Computed values

[r2SCAN] FeCo (C2/m): mean Bader charge (Fe) = 0.17 e, mean Bader charge (Co) = -0.17 e
[r2SCAN+rVV10] Au2InGaTe4 (I-4): electrons per atom (filled shells, Au 5d) = 9.8, band centre from the Fermi level (filled shells, Au 5d) = -4.07 eV, electrons per atom (filled shells, In 5s) = 1.2, band centre from the Fermi level (filled shells, In 5s) = -6.49 eV, electrons per atom (filled shells, In 5p) = 1.7, electrons per atom (filled shells, Ga 4s) = 1.2